We ran r²SCAN on monoclinic Cu2SeCl2 (C2/c, monoclinic) and found that its interband ε2 (3 eV) is 2.6 and its interband ε2 (5 eV) is 2.5.
When La2Mg4IrAg (Amm2) is calculated with r²SCAN, the interband ε2 (0.5 eV) is 63, the interband ε2 (0.75 eV) is 42, the interband ε2 (1 eV) is 31, the interband ε2 (1.25 eV) is 27, the interband ε2 (1.5 eV) is 26 and the interband ε2 (2 eV) is 20.
When LaPd5P (P4/mmm) is calculated with r²SCAN, the interband ε2 (3 eV) is 12 and the interband ε2 (5 eV) is 10.
When orthorhombic Ag2SbSe2S (Cmc21, orthorhombic) is calculated with r²SCAN+rVV10, the interband ε2 (3 eV) is 8.5 and the interband ε2 (5 eV) is 7.2.
We ran r²SCAN on tetragonal Ba5Ag4In (P4/mmm, tetragonal) and found that its interband ε2 (0.5 eV) is 44, its interband ε2 (0.75 eV) is 19, its interband ε2 (1 eV) is 11, its interband ε2 (1.25 eV) is 11, its interband ε2 (1.5 eV) is 8.7 and its interband ε2 (2 eV) is 6.1.
We ran r²SCAN+rVV10 on FrInBi2 (C2/c) and found that its interband ε2 (0.5 eV) is 4.0, its interband ε2 (0.75 eV) is 7.4, its interband ε2 (1 eV) is 7.8, its interband ε2 (1.25 eV) is 7.2, its interband ε2 (1.5 eV) is 8.6 and its interband ε2 (2 eV) is 12.
We ran r²SCAN on Mg2Rh2AgZn5 (P4/mbm) and found that its interband ε2 (0.5 eV) is 90, its interband ε2 (0.75 eV) is 73, its interband ε2 (1 eV) is 55, its interband ε2 (1.25 eV) is 35, its interband ε2 (1.5 eV) is 23 and its interband ε2 (2 eV) is 14.
We ran r²SCAN on hexagonal ordered ScAs0.5P0.5 (P63/mmc, hexagonal) and found that its interband ε2 (0.5 eV) is 4.9, its interband ε2 (0.75 eV) is 3.3, its interband ε2 (1 eV) is 13, its interband ε2 (1.25 eV) is 12, its interband ε2 (1.5 eV) is 12 and its interband ε2 (2 eV) is 12.
We ran r²SCAN on rhombohedral MgIn(BO3)2 (R-3, rhombohedral) and found that its interband ε2 (3 eV) is 0.68 and its interband ε2 (5 eV) is 0.33.
We ran r²SCAN on tetragonal Pd2In2Bi (P4/mbm, tetragonal) and found that its interband ε2 (3 eV) is 9.2 and its interband ε2 (5 eV) is 7.1.
We ran r²SCAN on orthorhombic ThCoC2 (Amm2, orthorhombic) and found that its interband ε2 (0.5 eV) is 5.0, its interband ε2 (0.75 eV) is 6.6, its interband ε2 (1 eV) is 17, its interband ε2 (1.25 eV) is 19, its interband ε2 (1.5 eV) is 15 and its interband ε2 (2 eV) is 17.
We ran r²SCAN on tetragonal Y2MgPt3Ga4 (P-4m2, tetragonal) and found that its interband ε2 (0.5 eV) is 100, its interband ε2 (0.75 eV) is 53, its interband ε2 (1 eV) is 30, its interband ε2 (1.25 eV) is 21, its interband ε2 (1.5 eV) is 19 and its interband ε2 (2 eV) is 10.
When Ag4Zn2Ga (Cmmm) is calculated with r²SCAN, the interband ε2 (3 eV) is 11 and the interband ε2 (5 eV) is 3.0.
We ran r²SCAN on hexagonal LaNiCu4 (P-6m2, hexagonal) and found that its interband ε2 (3 eV) is 10 and its interband ε2 (5 eV) is 6.7.
When monoclinic Ag6Au3In2 (C2/m, monoclinic) is calculated with r²SCAN, the interband ε2 (3 eV) is 5.9 and the interband ε2 (5 eV) is 3.6.
We ran r²SCAN on monoclinic Au2InSn2 (P21/m, monoclinic) and found that its interband ε2 (3 eV) is 8.5 and its interband ε2 (5 eV) is 3.2.